crystal, symmetry, theory, S-wave velocity of the polycrystalline material [km s⁻¹], elastic Debye temperature θD [K]
Ag4Cu4Bi3Sb, "P-43m, no. 215", MACE-MPA-0 (machine-learned potential), 1.351, 163.6
GaAl5As6, "Pmm2, no. 25", DFT (PBEsol), 3.182, 371.1